Computed values

Task: estimate the optB88-vdW//rev-vdW-DF2 result for cyclo[CH2CH2CH2CHCHCH] adsorbed on Si-terminated C49-TiSi2(021) (axes a < c < b) (remark: the same calculation in rev-vdW-DF2 missed its lab check; the surface itself rearranges).
Answer: formation energy with CH4(g) and H2(g) as reference states 4.61 eV

Q: What does ωB97M-V//ωB97X-D3(BJ) give for the gas-phase dissociative electron attachment e⁻ + CdMe2 → CdMe⁻ + CH3 (remark: not checked against measurements)?
A: The thermochemical threshold E_th(0 K) is 1.81 eV.

Task: estimate the ωB97M-V/SMD//B3LYP-D4 result for Si–O bond cleavage in Si(OH)3-OSi(OH)F2 (a cluster model of SiO2) by F⁻ in aqueous solution (extra explicit waters: 3, etchant: 1 M, mechanism: associative) (remark: this method missed its lab check).
Answer: largest free energy barrier at 25 °C measured from the reactants or any preceding minimum 37.2 kJ mol⁻¹, log₁₀(k_TST/s⁻¹) per bond (25 °C, [etchant] = 1 M) 6.3 and decimal logarithm of the second-order Eyring rate coefficient per bond in dm³ mol⁻¹ s⁻¹ at 25 °C and infinite dilution 7.7

Task: estimate the r²SCAN result for the zinc-blende phase of GaN in which calcium substitution for 12.5% of the cations is compensated by vacancies on 4.17% of the nitrogen sublattice (zero external stress, random alloy modelled by one Ga42Ca6N46 SQS) (remark: not checked against measurements).
Answer: lattice constant a 4.587 angstrom

Q: What does rev-vdW-DF2 with HSE06 band edges give for Nb on Zr's site in ZrO2 (Pca21) (with the pure elements as reservoirs) (remark: not checked against measurements)?
A: The E_form (E_F at midgap) is 2.11 eV and the defect charge state q (E_F at midgap) is 1 e.

Task: estimate the CCSD(T)//ωB97X-D3(BJ) result for gaseous MgCl(OMe) (name: chloro(methoxo)magnesium) (remark: not checked against measurements).
Answer: ionisation energy (vertical) 10.13 eV, adiabatic ionisation potential (AIP) 9.65 eV, electron affinity (vertical) 0.20 eV, adiabatic electron affinity EA_ad 0.68 eV and vertical detachment energy of the anion 1.58 eV

Task: estimate the detailed balance with unit sticking on RPBE//rev-vdW-DF2 result for Al(CH3)F2 on Mo(111) (remark: the same calculation in rev-vdW-DF2 missed its lab check on binding energies).
Answer: log10 k_des(200 °C) in s⁻¹ -4.1, log10 k_des(300 °C) in s⁻¹ -0.3 and log10 k_des(400 °C) in s⁻¹ 2.4

Q: What does PBEsol on HSE06 geometries give for interstitial C complexed with a C substitutional in Si (charge -1, spin 1/2, about C2v symmetry, nucleus: Si with 1 C at 1.85 Å and 3 Si at 2.34 to 2.43 Å, 2.77 Å from the atom with the most spin, mean of 2 alike)?
A: The Voronoi atomic spin population ρ is 0.037 electrons.

Task: estimate the RPBE//PBE0-D3(BJ) result for the gas-phase reaction RuCp2 → RuCp + Cp (remark: not checked against measurements).
Answer: Δ_rH(298 K) 505.7 kJ mol⁻¹

Q: What does LAK on r²SCAN geometries give for an O atom (neighbours Ga at 1.81 Å (which has 3 O), Ga at 2.01 Å (5 O), Ga at 2.11 Å (5 O); 3.0 Å from the defect) at an O vacancy holding one H (charge 0; as H on metal; the missing O was bonded to 3 Ga; nearest metals Ga at 1.3 Å, Ga at 1.7 Å, Ga at 2.8 Å, Ga at 3.3 Å and Ga at 3.5 Å) in amorphous gallium zinc oxide with an atomic Ga:Zn ratio of 5:1 (remark: not checked against measurements; a learned potential made the glass; this form is never the stable one in HSE06)?
A: The isotropic hyperfine interaction constant of the ¹⁷O nucleus is -36.0 MHz, the smallest-magnitude principal component of the oxygen-17 hyperfine interaction is -25.2 MHz, the ¹⁷O hyperfine tensor eigenvalue of second-largest magnitude is -25.8 MHz and the largest-magnitude ¹⁷O A-tensor principal component is -57.0 MHz.

Task: estimate the r²SCAN-D4//ωB97X-D3(BJ) result for the gas-phase reaction Al(CH3CH(CH3)O)(CH3)2 + SiH3NHSiH3 → Al(N(SiH3)2)(CH3)2 + CH3CH(CH3)OH (second reactant: a molecular model of an imide bridge; surface modeled: silicon nitride) (remark: not checked against measurements).
Answer: Δ_rH(298 K) 31.3 kJ mol⁻¹

Q: What does r²SCAN+rVV10 give for C2H2 on hydroxylated α-cristobalite SiO2(101) with 4.9 Q3 silanols per nm² (molecularly adsorbed at 0.61 per nm²) (remark: this method missed its lab check; at best metastable, as a reacted form is lower in r2SCAN+rVV10)?
A: The E_ads (negative for stable adsorption) is -0.34 eV.

Q: What does r²SCAN+rVV10 give for a C dangling bond (three Si back bonds) near the interface of SiO2 with the polar faces of 4H-SiC (0.8 Å into the 4H-SiC from interface 2, the C face, (000-1), of 4H-SiC against SiO2, total charge 0, reaction: C-H + HCl → C-Cl + H2) (remark: one path at one site in one model; not checked against measurements)?
A: The E_IS − [E(neutral passivated site) + E(HCl, gas)] is -0.07 eV, the energy of the transition state with respect to a lone neutral passivated site and a free HCl molecule is 6.06 eV, the final-state energy relative to the isolated neutral passivated site and gas-phase HCl is 2.27 eV and the reaction energy at infinite separation of reactants and products is 2.31 eV.

Q: What does HSE give for Na at the Zn position in cubic ZnS (lowest-energy structure taken separately for each charge) (remark: not checked against measurements)?
A: The isotropic elastic dipole in charge state -1 with the Fermi level at the VBM (positive for lattice expansion) is 5.4 eV.

Task: estimate the r²SCAN with a full core hole result for an O atom (neighbours Ga at 1.82 Å (which has 4 O), Zn at 1.92 Å (4 O), Zn at 1.95 Å (3 O); 3.47 Å from the defect) at an O vacancy (charge 0; the missing O was bonded to 2 In and 2 Zn; nearest metals Zn at 1.7 Å, In at 2.2 Å, In at 2.6 Å, Zn at 3.0 Å and Ga at 3.1 Å) in amorphous In-Ga-Zn oxide (In:Ga:Zn = 1:1:2) (1 eV broadening, energy scale calibrated to ZnO's measured peak) (remark: such values missed their lab check; a learned potential made the glass).
Answer: leading-edge position of the O K-edge XAS at σ_abs = 0.25 Mb 532.03 eV, centre of gravity of the oxygen K-edge X-ray absorption spectrum over 528–548 eV 538.84 eV, O K-edge XAS peak position (1st of 2 peaks) 535.0 eV and photon energy of O K-edge absorption peak 2 of 2 537.6 eV

Task: estimate the B2GP-PLYP-D3(BJ)//ωB97X-D3(BJ) result for the gas-phase dissociation HfCp(NH2)3 → HfCp(NH2)2 + NH2 (remark: not checked against measurements).
Answer: bond dissociation energy D_0 4.39 eV

Q: What does vdW-DF2 give for InMe3 adsorbed on TiN(111), with a full layer of NH in the places of the next N (molecularly adsorbed at 1.08 per nm²) (remark: not checked against measurements; an idealized termination)?
A: The E_ads (negative for stable adsorption) is -0.55 eV.

Task: estimate the CCSD(T)//ωB97X-D3(BJ) result for the gas-phase dissociative electron attachment e⁻ + Te(OMe)2 → Te(OMe) + OCH3⁻ (remark: not checked against measurements).
Answer: thermochemical threshold E_th(0 K) 0.91 eV

Task: estimate the r²SCAN result for V_O + N near the interface of a-Al2O3 on a-In3GaZn2O8 (d_int = 0.4 Å (in a-Al2O3, from interface #1)) (remark: one site in one model; a lower structure may be missing; not checked against measurements).
Answer: passivation reaction energy referenced to N2 molecules, with the Fermi level at mid-gap of amorphous In3GaZn2O8 (negative = exothermic) 3.88 eV and passivation reaction energy with NH3 as source and 3/2 H2 as by-product, E_F at mid-gap of amorphous In3GaZn2O8 (negative if exothermic) 4.87 eV

Q: What does PBEsol on HSE06 geometries give for interstitial Pt in β-Si3N4 (charge -1, spin 1/2, about C3h symmetry, nucleus: Si with 4 N at 1.76 to 1.78 Å, 2.58 Å from the atom with the most spin, mean of 3 alike) (remark: this charge is never the stable one)?
A: The Voronoi atomic spin population ρ is 0.028 electrons.

Q: What does HSE06 (relaxed in HSE06) give for interstitial O in amorphous In-Ga-Zn oxide (In:Ga:Zn = 4:1:1) (at a site where it rests at charge 0 as a peroxide ion, with O bonded to In at 2.12 Å, Ga at 2.18 Å, and O bonded to Zn at 1.97 Å, In at 2.12 Å) (remark: a learned potential made the glass; not checked against measurements, and a related check on crystals missed; one site in one model; includes a lasting rearrangement of the glass; the glass itself moved as HSE06 relaxed it)?
A: The (0/2-) transition level above the valence band is 1.11 eV.

Q: What does CCSD(T)//PBE0-D3(BJ) give for the gas-phase reaction LuBr3 → LuBr2 + Br (remark: not checked against measurements)?
A: The reaction enthalpy for bond cleavage at 298 K is 438.9 kJ mol⁻¹.

Q: What does r²SCAN+rVV10 give for a C atom (bonded to 3 H and C) of intact adsorbed EtSH on clean α-Al2O3(0001) (coverage 0.73 × 10¹⁴ cm⁻²)?
A: The C-H bond distance is 1.09 angstrom, the r(C-C) is 1.52 angstrom and the z − z(top heavy atom of the adsorbate-free surface) is 3.0 angstrom.

Task: estimate the LDA result for polar Pca2₁ orthorhombic Hf0.5Zr0.5O2 (ε_biax = 0%, (101) film, one Hf16Zr16O64 SQS, monodomain, axes: 1 long, 3 along P (P = 0 in fluorite)) (remark: not checked against measurements).
Answer: effective piezoelectric coefficient d33,f of a clamped film along the film normal -3.18 pm/V

Q: What does transition-state theory on PBEsol with r²SCAN+rVV10's prefactor give for a single Mo adatom at a triangular-microfacet step edge (B step) on the (111) face of Au (remark: the same calculation in r2SCAN+rVV10 missed its lab check on barriers; the adatom is metastable, as it's lower once it enters or rearranges the surface; only a scale, as the barrier is under 3 kT)?
A: The intralayer hop rate per path on the terrace, 250 °C is 1.1e+11 s⁻¹ and the intralayer hop rate per path on the terrace, 400 °C is 1.9e+11 s⁻¹.

Q: What does BEEF-vdW on rev-vdW-DF2 geometries give for an ordered monolayer of the thiol C11H22S (R-SH → RS* + ½ H2, R = undec-10-enyl) on bare (110)-oriented tungsten surface (remark: not checked against measurements; a small difference, which magnifies errors)?
A: The differential reaction energy per molecule from 3.54 to 4.04 molecules/nm² (negative = favorable) is -2.2 eV and the differential reaction energy per molecule from 4.04 to 4.72 molecules/nm² (negative = favorable) is -2.8 eV.

Q: What does r²SCAN with spin–orbit coupling give for Pt5Ga3 (Cmmm) (r²SCAN geometry, c < a < b setting) (remark: the lattice has imaginary phonons at 295 K in one or more functionals)?
A: The mean Fermi velocity v_F is 6.48 ×10⁵ m/s.

Task: estimate the transition-state theory on ωB97M-V//PBE0-D3(BJ) with Lindemann falloff result for the gas-phase reaction SiH3OH → SiHOH + H2 (remark: this method missed its lab check on main-group rates).
Answer: log10 of the first-order rate constant in s⁻¹ at 300 °C under 100 Pa of N2 -11.2

Q: What does r²SCAN + T-matrix and Boltzmann transport give for interstitial F in 3C-SiC (F-43m) (charge -1, no free-carrier scattering) (remark: this method missed its lab check on dopants that give free carriers; the defect's scattering is probably a little low; may not be converged in the phonon mesh)?
A: The lattice thermal conductivity (LTC) with 1 × 10^17 defects/cm^3 at T = 300 K is 505 W/m·K, the phononic thermal conductivity at 300 K with 1 × 10¹⁸ defects per cubic centimeter is 500 W/m·K, the κ_lat(300 K) at a defect concentration of 1×10¹⁹ cm⁻³ is 461 W/m·K, the 300 K lattice thermal conductivity at a defect density of 1E20 cm-3 is 314 W/m·K and the lattice thermal conductivity (LTC) with 1 × 10^21 defects/cm^3 at T = 300 K is 147 W/m·K.

Q: What does ωB97M-V//PBE0-D3(BJ) give for the gas-phase reaction Cu(hfac)2(NMe3) → Cu(hfac)2 + NMe3 (hfac: hexafluoroacetylacetonato) (remark: this method missed its lab check)?
A: The reaction enthalpy for bond cleavage at 298 K is 82.5 kJ mol⁻¹, the Δ_rG (298 K, 1 bar) is 34 kJ mol⁻¹, the Δ_rG (500 K, 1 bar) is 0.0 kJ mol⁻¹ and the Δ_rG (700 K, 1 bar) is -33 kJ mol⁻¹.

Q: What does PBEsol ΔSCF on r²SCAN+rVV10 geometries give for an O atom (bonded to C, and to Al and Ru of the surface) of intact adsorbed hexafluoroacetylacetone (enol) on clean (110) surface of RuAl (coverage 1.00 × 10¹⁴ cm⁻²) (remark: its lab check passed, but had no case like this)?
A: The Fermi-referenced O 1s XPS binding energy calibrated to a single measured peak is 531.68 eV.

Q: What does HSE give for monoclinic (P21/c) HfO2 with Co on 9.38% of the cation sites and compensating vacancies on 4.69% of the O sites (stress-free, one quasi-random Hf29Co3O61 cell)?
A: The ε_r^S (static, mean) is 16.1, the smallest principal static relative permittivity, strain-clamped is 14.3, the middle eigenvalue of the static dielectric tensor at fixed strain is 16.8 and the largest eigenvalue of the static dielectric tensor at fixed strain is 17.4.